DFT results

| formula | symmetry | functional | calculated smallest direct band-gap energy E$_{g}$,dir [eV] |
|---|---|---|---|
| Cs$_{4}$BeAs$_{2}$ | R$\bar{3}$m, No. 166 | DFT-HSE06 | 1.78 |
| Cs$_{4}$K$_{2}$Pd$_{3}$C$_{6}$ | P31m, No. 157 | DFT-HSE06 | 2.50 |